Computed values

According to r2SCAN+D3(BJ)-ATM, monoclinic B$_3$C$_3$Si$_4$Ti$_{10}$ (space group P2/m) (remark: doubtful: it includes the strain energy of another functional's geometry) has an energy of mixing from Ti5C3Si2 and Ti5B3Si2 in the R-3m structure of -11.29 meV/atom.